PdNiSb (palladium nickel antimonide) (F-43m), same cell size and shape as AuNiSb / PBEsol / mean density of states in a window of roughly ±0.2 eV centred on E_F: 0.710 states/eV per atom / ⟨v_F⟩: 6.086 10⁵ m/s / largest local magnetic moment (spin contribution): 0.000 μB / direction-averaged ω_p: 6.399 eV / mean ρ_0 × λ over crystal directions: 7.674 10⁻¹⁶ Ω m²
ScZr2Ga6 (P6/mmm) / AM05 / mean density of states in a window of roughly ±0.2 eV centred on E_F: 0.363 states/eV per atom